Calculated properties

amorphous HfO2 surface with an OH density of 6.7 nm⁻², reaction O-H* + ZnEt2 → O-ZnEt* + C2H6 (ZnEt2 = diethylzinc), slab cell with a surface area of 1.19 nm²; HSE06-D3(BJ)//r2SCAN+rVV10 (remark: not checked against measurements; one patch of a glass that a learned potential made); reaction energy (from the separated reactants to the adsorbed products): -2.28 eV; reaction energy (from the separated reactants to the separated products): -1.97 eV; reaction energy (from the separated reactants to the separated products, with the surface annealed): -2.07 eV; desorption energy of the gaseous product: 0.31 eV